Computed values

- Ru [P63/mmc], jump of one solute Cr atom into a neighboring Ru vacancy, 2.7 Å jump with fractional vector 1, 1, 0: RPBE + a wind-force scattering model (remark: the same calculation in r2SCAN missed its lab check; the functionals differ widely; its sign is often wrong in transition metals) wind effective charge–resistivity product K for current along the hop direction (negative if the atom is pushed with the electrons) 82 μΩ cm